intermetallic Sc6Ru2LiAg3 (space group No. 107) by r2SCAN+rVV10 -> E_form -0.4 eV atom⁻¹
Ga3Al2N3As2 (space group No. 160) by DFT-PBEsol -> E_form -0.3 eV atom⁻¹
TaZr2CN2 (space group I4mm) by rMS-RPBEl (remark: doubtful: it includes the strain energy of another functional's geometry) -> E_form -1.1 eV atom⁻¹
PbRuF6 (lead ruthenium fluoride) (space group No. 148) by DFT-PBEsol -> E_form -2.0 eV atom⁻¹